Simulation summary

crystal	space group	system	method	remark	result
4H-SiC	-	F_C–O_i center, 4H polytype, charge 0, spin 1/2, on the quasi-cubic site of C, about Cs symmetry, nucleus: Si with 4 C at 1.89 to 1.91 Å, 3.15 Å from the atom with the most spin	HSE06 hybrid DFT	probably depends on the cell's size	net spin on the atom (in its Voronoi cell) 0.016 electrons; net s spin on the atom (in its PAW sphere) 0.011 electrons; net p spin on the atom (in its PAW sphere) 0.002 electrons; net d spin on the atom (in its PAW sphere) 0.001 electrons
Si-I	-	In_Si–Sn_Si center, charge 0, spin 1/2, about C3v symmetry, nucleus: Si with 3 Si at 2.33 to 2.35 Å and 1 In at 2.51 Å, 4.14 Å from the atom with the most spin, mean of 3 alike	DD-PBE0 on HSE06 geometries	-	net spin on the atom (in its Voronoi cell) 0.028 electrons
monoclinic HfO2	P21/c	vacancy of Hf next to a vacancy of O, charge -3, spin 1/2, on the O site with 3 Hf at a mean 2.08 Å, about C1 symmetry, nucleus: Hf with 6 O at 2.03 to 2.23 Å, with the most spin	DD-PBE0 on HSE06 geometries	-	net spin on the atom (in its Voronoi cell) 0.379 electrons